Calculated properties

When a pair made of La substituting for Hf and an O-site vacancy in hafnium zirconium oxide (HfZrO4) (Pc, monoclinic) (polar orthorhombic phase, alternating Hf/Zr (001) layers, charge state 0, S = 1/2, O site coordinated by 2 Hf and 1 Zr (average distance 2.11 Å), approximately C1 symmetry) is calculated with DD-PBE0 on HSE06 geometries, the combined contribution of all hafnium atoms to the net spin magnetisation is 0.15 electrons, the combined contribution of all lanthanum atoms to the net spin magnetisation is 0.19 electrons, the combined contribution of all oxygen atoms to the net spin magnetisation is 0.32 electrons and the combined contribution of all zirconium atoms to the net spin magnetisation is 0.34 electrons. When a surface Ge atom (bonded to O, Ge and 2 Si; 2.8 Å below the adsorbate-free surface's top heavy atom) beside reacted F2 (split into 2 × F (on Si)) on Si0.5Ge0.5(100), with OH on each dimer's Si and H on its Ge, on alternate sides of the row (coverage 0.82 per nm²) is calculated with HSE06 ΔSCF on r2SCAN+rVV10 geometries (remark: one random arrangement of the alloy; a 3p hole stands in for the 3d one; other products may be lower), the EB(Ge 3d5/2) (adsorbate-free surface E_vac = 0, calibrated to one experimental line) is 34.20 eV and the ΔEB(Ge 3d5/2) relative to the substrate line is 0.78 eV. When gaseous AlMe(NHMe) (name: methyl(methylamido)aluminium) is calculated with binary-encounter-Bethe (BEB) theory on G0W0 levels//ωB97X-D3(BJ) (remark: not checked against measurements), the total electron-impact ionization cross section Q_ion(8 eV) is 0.0952 Å², the total electron-impact ionization cross section Q_ion(10 eV) is 0.621 Å², the total electron-impact ionization cross section Q_ion(12 eV) is 1.37 Å², the total electron-impact ionization cross section Q_ion(15 eV) is 2.80 Å², the total electron-impact ionization cross section Q_ion(20 eV) is 5.73 Å² and the total electron-impact ionization cross section Q_ion(30 eV) is 9.56 Å². When polar orthorhombic (Pca21) ZrO2 with Ti on 12.5% of the cation sites ((001) film at -2% biaxial strain, one quasi-random Zr28Ti4O64 cell, uniform polarization reversal with oxygen crossing the cation planes, through Pbcm) is calculated with LDA (remark: not checked against measurements), the polarization reversal barrier is 87.4 meV per formula unit, the relative energy of the reversed state (initial state = 0, dopants not redistributed) is 0.1 meV per formula unit and the spontaneous polarisation along c, taken as half the switched charge is 65.1 μC/cm².